Calculated properties

Q: What does DFT-r2SCAN give for La₁₁Mn₃C₁₈ [R3̄, No. 148]?
A: The mean Bader atomic volume of lanthanum is 21.5 Å^3, the mean Bader atomic volume of manganese is 16.6 Å^3 and the mean Bader atomic volume of carbon is 13.8 Å^3.

Q: What does DFT-r2SCAN give for Pu₂(CN₂)₃ [C2/m, No. 12]?
A: The mean Bader atomic volume of plutonium is 19.1 Å^3, the mean Bader atomic volume of carbon is 6.2 Å^3 and the mean Bader atomic volume of nitrogen is 16.1 Å^3.

Q: What does r2SCAN+rVV10 give for Cs3RbAg2P2 [Pm]?
A: The mean Bader atomic volume of cesium is 36.3 Å^3, the mean Bader atomic volume of rubidium is 28.8 Å^3, the mean Bader atomic volume of silver is 28.1 Å^3 and the mean Bader atomic volume of phosphorus is 35.1 Å^3.

Q: What does DFT-r2SCAN give for Sc₃CuAu₂ [P4/mmm, No. 123]?
A: The mean Bader atomic volume of scandium is 11.2 Å^3, the mean Bader atomic volume of copper is 22.7 Å^3 and the mean Bader atomic volume of gold is 27.6 Å^3.